Calculated properties

the polar dissociation of an isolated MoCl2Br molecule to MoClBr⁺ and Cl⁻ by electron impact was studied in ωB97M-V//ωB97X-D3(BJ) (remark: not checked against measurements), where its thermodynamic threshold energy at 0 K equals 8.94 eV.
Within ωB97M-V/C-PCM//B3LYP-D4, the splitting of the Ge-Ge bond by aqueous F⁻ in the Ge(GeH3)F2-GeH3 cluster representing germanium (3 additional explicit water molecules, 1 M etchant, associative mechanism) (remark: this method missed its lab check) is found to have a free energy of the H-transfer transition state TS4 relative to the isolated reactants at 25 °C of 96.9 kJ/mol and a relative Gibbs energy of the post-reaction complex (25 °C, separated reactants as zero) of -25.1 kJ/mol.
Within harmonic transition-state theory on rev-vdW-DF2, the reaction Ru(PhEt)(chd)* → Ru(PhEt)* + chd* on Ru(0001) precovered with 10.1 H per nm² (1.59 nm² cell, PhEt: ethylbenzene, chd: 1,3-cyclohexadiene) (remark: this method missed its lab check on clean surfaces' barriers; the search may have missed a lower arrangement of the layer; only an estimate, as no saddle converged; may be too fast, as any rise to the separated fragments isn't counted) is found to have a decadic logarithm of the forward rate coefficient in s⁻¹ at 200 °C of -23.6, a decadic logarithm of the forward rate coefficient in s⁻¹ at 300 °C of -16.8, a decadic logarithm of the forward rate coefficient in s⁻¹ at 400 °C of -12.0 and a base-10 logarithm of the reaction probability per incident gas molecule at 300 °C, if not blocked by the layer of -20.9.
A Sn substitutional on N (SnN) in tetragonal Ti2N [#136] was studied in PBEsol on r2SCAN geometries (remark: not checked against measurements), where its E_sol(Sn) vs. bulk Sn and N2 equals 9.73 eV.
One Ar atom in OSG network (SiCOH) of composition Si22C22O33H66 with as many CH3 groups as silicon atoms (at the limiting aperture of a single model cell, centered 1.81 Å from the closest atom of the undeformed glass, with a nearest contact of 2.67 Å from diffusant Ar to network H) was studied in r2SCAN on r2SCAN+rVV10 geometries (remark: not checked against measurements; the glass is a bond-switching model; the top is approximate, as no saddle converged), where its overall permeation barrier along the optimal minimum-energy path (MEP) through the glass, referenced to the isolated gas species equals 0.41 eV and its diffusion activation energy ED (maximum along the most favourable pathway through the glass, measured from the most stable site) equals 0.47 eV.
The reaction SiHCl3(g) → SiCl3* + H* (dissociative adsorption; SiCl3 goes to the Si atom and H to the Ge atom) at the two atoms of one dimer (bare Si and bare Ge) on otherwise H-terminated Si(001)-(2×1) (2.36 nm² simulation cell) was studied in transition-state theory on ωB97M-V//r2SCAN+rVV10 (remark: r2SCAN+rVV10 missed its lab check on barriers), where its log10 of the reaction rate per free site in s⁻¹ from the gas at 1 Torr and 400 °C equals -1.2, its log10 of the reaction rate per free site in s⁻¹ from the gas at 1 Torr and 600 °C equals -0.6, its log10 of the reaction rate per free site in s⁻¹ from the gas at 1 Torr and 800 °C equals -0.2, its log10 of the reaction rate per free site in s⁻¹ from the gas at 1 Torr and 1000 °C equals 0.2, its log10 of the rate coefficient in s⁻¹ for crossing the barrier out of the adsorbed state at 400 °C equals 6.2 and its log10 of the rate coefficient in s⁻¹ for crossing the barrier out of the adsorbed state at 600 °C equals 7.5.
the cleavage of the Si–Si bond in the Si cluster model SiH2(OH)-SiH2OH by aqueous HF2⁻ (3 additional explicit water molecules, 1 M etchant, associative mechanism) was studied in ωB97M-V/C-PCM//B3LYP-D4 (remark: this method missed its lab check), where its ΔG‡ at 25 °C (maximum rise in G from the reactants or any prior minimum) equals 63.2 kJ/mol and its log10 k (Eyring, per bond, k in s⁻¹, 25 °C, 1 M etchant) equals 1.7.
Within HSE06 ΔSCF on r2SCAN+rVV10 geometries, a C atom (in C6H6N; bonded to H and 2 C, and to Y of the surface; one of 2 alike) of the adsorbed product of the step OH* + aniline → NHPh* + H2O on bixbyite (Ia-3) Y2O3 with a hydroxylated (111) face carrying bridging OH at an areal density of 3.1 nm⁻² (areal coverage of 0.52 per square nanometer) (remark: not checked against measurements; the product may have lower forms) is found to have a core-level C 1s binding-energy shift (relative to C bonded to H and 2 C in gaseous aniline, 1.39 and 1.40 Å from its heavy neighbours) of -1.54 eV.